PBE run on beta-Si3N4, external pressure of 3 GPa finished: hole effective mass mh* harmonically averaged over directions = 1.040 m₀
PBEsol run on Ge3Hf3N8 (Pm, No. 6) (remark: doubtful) finished: hole effective mass mh* harmonically averaged over directions = 2.380 m₀